When Ti2NiSi2 in C2/m, No. 12 is calculated with DFT-r2SCAN, the density of states at the Fermi energy is 0.67 per eV per atom.

When La4AsSe2S in P2/m, No. 10 is calculated with r²SCAN+rVV10, the C44 is 63.9 GPa, the C55 is 63.0 GPa, the C66 is 44.2 GPa, the C15 is -26.7 GPa, the C25 is 27.2 GPa and the C35 is 0.6 GPa.

When Tl2CaPaS4 in P2/m is calculated with r²SCAN+rVV10, the magnitude of the Pa spin magnetic moment with spin-orbit coupling is 0.68 μB.

When Sc4MgIn3 in Pmma, No. 51 is calculated with DFT-r2SCAN, the average net Bader charge per Sc atom is 1.20 e, the average net Bader charge per Mg atom is 0.50 e and the average net Bader charge per In atom is -1.77 e.

We ran DFT-r2SCAN on VRh4Ga3 in P4/mmm and found that its bulk modulus B_0 is 210 GPa.

When CrMoSe4 in P-6m2, No. 187 is calculated with r²SCAN+rVV10, the bulk modulus B_0 is 44 GPa.

When HoNiBi in F-43m, No. 216 is calculated with DFT-r2SCAN, the average Bader volume per Ho atom is 16.9 Å3, the average Bader volume per Ni atom is 17.4 Å3 and the average Bader volume per Bi atom is 31.5 Å3.

When InVF4 in C2/c, No. 15 is calculated with r²SCAN+U, the energy separation to the next valence band of the same spin is 0.82 eV.